| compound | system | theory | remark | result |
|---|---|---|---|---|
| hydroxylated monoclinic HfO2(-111), with 2.3 terminal OH, 2.3 bridging OH and 2.3 H2O per nm² | N atom (bonded to 2 C and Hf; one of 3 alike) of intact adsorbed Hf(NEtMe)4, coverage 0.76 per nm² | HSE06 ΔSCF on r2SCAN+rVV10 geometries | its lab check passed, but had no case like this; at best metastable, as a reacted form is lower; a bond of the surface opens | BE(N 1s) relative to E_vac of the surface prior to adsorption (single-line experimental calibration) 402.18 eV |
| NH2-functionalized α-cristobalite SiO2(101) (4.9 groups/nm²) | surface N atom (bonded to 2 H, and to O of the adsorbate; donating an H bond to N; 0.7 Å above the adsorbate-free surface's top heavy atom) beside reacted O3 (split into H2NO (with NH2 from the slab, with no bond to the surface) and O2 (on Si)), adsorbate coverage of 0.61 per nm² | PBEsol ΔSCF on r2SCAN+rVV10 geometries | its lab check passed, but had no case like this; one of several forms of this termination; the surface is metastable, as it has a lower form; other products may be lower | BE(N 1s) relative to E_vac of the surface prior to adsorption (single-line experimental calibration) 404.98 eV |
| clean TiN(100) slab | surface N atom (bonded to 5 Ti, and to In of the adsorbate; 0.1 Å below the adsorbate-free surface's top heavy atom) beside the adsorbed product of the step InMe3 → InMe2* + Me*, adsorbate coverage of 0.86 per nm² | RPBE ΔSCF on r2SCAN+rVV10 geometries | its lab check passed, but had no case like this; the product may have lower forms | binding energy of the N 1s photoemission line (zero at the Fermi level, calibrated using one measured line) 396.90 eV; ΔE_B(N 1s) relative to the substrate line -0.32 eV |
| β-Si3N4(0001) slab terminated by 6.0 NH2 and 6.0 NH per square nanometer of surface | surface N atom (bonded to 2 H and Si, and to Hf of the adsorbate; donating an H bond to N; 0.1 Å below the adsorbate-free surface's top heavy atom; one of 3 alike) beside the adsorbed product of the step Hf-N-H* + Si2Cl6 → Hf-N-Si(SiCl3)Cl2* + HCl (earlier: HfCl4 binds at N-H and loses Cl as HCl, then NH3 replaces the grafted group's Cl with NH2, releasing HCl (three times); SiCl3 = trichlorosilyl), adsorbate coverage of 0.67 per nm² | r2SCAN ΔSCF on r2SCAN+rVV10 geometries | its lab check passed, but had no case like this; the product may have lower forms | BE(N 1s) relative to E_vac of the surface prior to adsorption (single-line experimental calibration) 402.42 eV; ΔE_B(N 1s) relative to the substrate line 2.00 eV; N 1s CLS in the initial-state approximation, relative to the substrate peak 1.38 eV; N 1s core-level shift from the substrate line (final-state part only) 0.62 eV |
| clean AlN(10-10) slab | N atom (in C6H18N3Ti; bonded to 2 C and Ti, and to Al of the surface; one of 2 alike) of the adsorbed product of the step Ti(NMe2)4 → Ti(NMe2)3* + NMe2*, adsorbate coverage of 1.08 per nm² | PBEsol ΔSCF on r2SCAN+rVV10 geometries | its lab check passed, but had no case like this; the product may have lower forms | BE(N 1s) relative to E_vac of the surface prior to adsorption (single-line experimental calibration) 403.63 eV; ΔE_B(N 1s) relative to the substrate line 2.28 eV |
| m-phase HfO2(010) film between TiN(001) contacts | N atom (bonded to 1 N at 1.40 Å and 4 Ti at 1.99 to 2.15 Å; 2.4 Å from the defect's centre; 0.4 Å into the electrode from the electrode's outer plane) at interstitial F (2.3 Å into the electrode from the electrode's outer plane) in a stack | r2SCAN ΔSCF | atoms' shifts narrowly missed their lab check; one small model of the interface; the stack has a lower, rebuilt form; includes a wider rearrangement of the stack; atoms move off their sites | N 1s CEBE (zero at E_F, scale calibrated to one measured line) 398.08 eV; E_B(N 1s) − mean E_B(N 1s, defect-free electrode interior) 1.04 eV |
| clean GaN(10-10) slab | surface N atom (bonded to 3 Ga, and to Mo of the adsorbate; 0.1 Å above the adsorbate-free surface's top heavy atom) beside intact adsorbed MoF6, adsorbate coverage of 1.01 per nm² | PBEsol ΔSCF on r2SCAN+rVV10 geometries | its lab check passed, but had no case like this; less sure, as electrons probably drifted into a level that the hole pulls down | BE(N 1s) relative to E_vac of the surface prior to adsorption (single-line experimental calibration) 402.86 eV; ΔE_B(N 1s) relative to the substrate line 0.78 eV |
| hydroxylated α-Al2O3(0001) surface with 15.3 bridging OH groups per nm² | N atom (in C4H13AlN; bonded to 3 C and Al) of the adsorbed product of the step O-H* + AlH3(NEtMe2) → O-AlH2(NEtMe2)* + H2, adsorbate coverage of 0.73 per nm² | r2SCAN ΔSCF on r2SCAN+rVV10 geometries | its lab check passed, but had no case like this; the product may have lower forms | BE(N 1s) relative to E_vac of the surface prior to adsorption (single-line experimental calibration) 404.44 eV |
| clean (100) surface of silicon with p(2×2) ordering of buckled dimers | N atom (bonded to 2 C and Hf, and to Si of the surface; one of 2 alike) of intact adsorbed Hf(NEtMe)4, adsorbate coverage of 0.42 per nm² | r2SCAN ΔSCF on r2SCAN+rVV10 geometries | its lab check passed, but had no case like this | BE(N 1s) relative to E_vac of the surface prior to adsorption (single-line experimental calibration) 404.23 eV |
| bare Cu(111) | N atom (bonded to C and Mo, and to Cu of the surface) of intact adsorbed Mo(NtBu)2(NMe2)2, coverage 0.67 per nm² | RPBE ΔSCF on r2SCAN+rVV10 geometries | its lab check passed, but had no case like this | binding energy of the N 1s photoemission line (zero at the Fermi level, calibrated using one measured line) 397.58 eV |
| clean, dimerized Si0.5Ge0.5(100) with p(2x2) dimer buckling | N atom (in N2, which has no bond to the surface; bonded to N; one of 2 alike) of reacted N2O (split into N2 (with no bond to the surface) and O (on Si)), adsorbate coverage of 0.82 per nm² | r2SCAN ΔSCF on r2SCAN+rVV10 geometries | one random arrangement of the alloy; other products may be lower; less sure, as electrons probably drifted into a level that the hole pulls down; a charge-transfer final state, so the main line may lie higher | BE(N 1s) relative to E_vac of the surface prior to adsorption (single-line experimental calibration) 405.92 eV |